First-principles data

GGA-PBE predicts that Rb$_3$WN$_3$ [C2/m] has a formation energy of -0.31 eV atom⁻¹.
r²SCAN gives LuOsBe [P6$_3$/mmc] a formation energy of -0.15 eV atom⁻¹.